Calculated properties

CrLi3F6 in P21/c
functional: r²SCAN+rVV10
remark: the magnetic order is undecided
largest atomic moment: 2.38 μB
magnetisation: 0.37 T
lead of parallel spins over the best other order: 0.0 meV per magnetic atom

Zn3MnO4 in P3m1
functional: r²SCAN+U+rVV10
largest atomic moment: 3.95 μB
magnetisation: 0.00 T
lead of parallel spins over the best other order: -132 meV per magnetic atom

Al3Ni4Li3O10 in P2/m
functional: r²SCAN+U
largest atomic moment: 1.66 μB
magnetisation: 0.00 T
lead of parallel spins over the best other order: -106 meV per magnetic atom

CoFeF8 in P-1
functional: r²SCAN+U
largest atomic moment: 3.17 μB
magnetisation: 0.00 T
lead of parallel spins over the best other order: -5.7 meV per magnetic atom

CdMnSe2 in I-42d
functional: r²SCAN+rVV10
largest atomic moment: 4.23 μB
magnetisation: 0.00 T
lead of parallel spins over the best other order: -78 meV per magnetic atom

FeCoF6 in P21/c
functional: r2SCAN meta-GGA
largest atomic moment: 3.97 μB
magnetisation: 0.00 T
lead of parallel spins over the best other order: -178 meV per magnetic atom

Mn3S4 in I41/amd
functional: r2SCAN meta-GGA
largest atomic moment: 4.07 μB
magnetisation: 0.00 T

NaSrZn2Ge2 in P-3m1
functional: r2SCAN meta-GGA
largest atomic moment: 0.04 μB
magnetisation: 0.02 T
size of the spin polarisation at Fermi level: 26 %
lead of parallel spins over the best other order: 0.0 meV per magnetic atom